compound, space group, system, experiment, functional, remark, result
MgZn2S2Te, "P3m1, no. 156", "point defect Va_Mg (q = 0), 54-atom supercell, referenced to the pure elements", -, r²SCAN+D3(BJ)-ATM, -, formation energy 4.50 eV
Li3SmBi2, "P-3m1, no. 164", -, -, r²SCAN, -, density of states within about 0.2 eV of the Fermi level 0.886 states/eV per atom; spin polarisation near the Fermi level 79.50 %; largest spin moment on one atom 5.241 μB
La2Ni3Si2, "C2/m, no. 12", "(110) surface plane, 10.4-Å-thick slab", -, LDA, doubtful: it includes the strain energy of another functional's geometry, surface energy 1.63 J/m²
SrMg2Zn2, "I4/mmm, no. 139", -, -, PET-MAD-S 1.6 (machine-learned potential), -, elastic constant C44 26.56 GPa; Poisson's ratio (Hill average) 0.308
La2RuFeSi4, "Amm2, no. 38", -, -, r²SCAN, -, formation energy -0.70 eV per atom
1T-TiS2, -, "point defect Ru_Ti, substituted fraction x = 1/9", -, PBEsol, "doubtful: the moment doesn't fit the electron count, so bands are partly filled on this k-mesh", net spin moment of the cell 0.984 μB; largest spin moment on one atom 0.462 μB
Mn4FePtNi4, -, "(110) thin film, thickness ≈ 9 Å, indices referred to the ordered cell", -, PBEsol, -, magnetic moment 2.15 μB per atom
ZrTiTe4, P2/m, -, -, LDA, -, density of states within about 0.4 eV of the Fermi level 0.475 states/eV per atom
alpha-As2Te3, "C2/m, no. 12", -, "a = 14.4 Å (300 K, on the paper's own axes)", r²SCAN+rVV10, -, lattice constant a 14.64 Å; lattice constant b 4.021 Å; lattice constant c 9.999 Å
Sc3RhAl3Si2, "P-62m, no. 189", -, -, r²SCAN+rVV10, -, volume 16.9 Å³ per atom
BaPt2Al2, "I4/mmm, no. 139", "(101) surface plane, 8.0-Å-thick slab", -, LDA, doubtful, density of states within about 0.2 eV of the Fermi level 0.663 states/eV per atom
ScNiP, "Pnma, no. 62", "(001) surface plane, 14.0-Å-thick slab", -, WC, -, density of states within about 0.2 eV of the Fermi level 0.445 states/eV per atom
Mn3Ni2, "P4/mmm, no. 123", "(110) surface plane, 7.8-Å-thick slab", -, r²SCAN, -, work function 4.37 eV
Cd4HgO5, C2/m, "(100) surface, 19.3 Å film", -, r²SCAN, doubtful, work function 4.80 eV
PbN2S2, P212121, "neutral N vacancy (1-fold site), 40-atom cell", -, HSE06, -, theoretical gap between filled and empty levels 1.118 eV; net spin moment of the cell 1 μB; largest spin moment on one atom 0.406 μB
W4Ni3, "Cm, no. 8", "(010) surface plane, 6.6-Å-thick slab", -, HSE06, doubtful: the cell's symmetry or starting geometry may have kept it from a lower structure, density of states within about 0.2 eV of the Fermi level 0.609 states/eV per atom